First-principles data

Crystal & Symmetry & Functional & Remark & Energy of mixing from Hf6CN5 and Zr6CN5 in the C2/m structure [meV/atom] \\
\hline
HfZr5CN5 & Cm & WC & doubtful: it includes the strain energy of another functional's geometry & -4.227 \\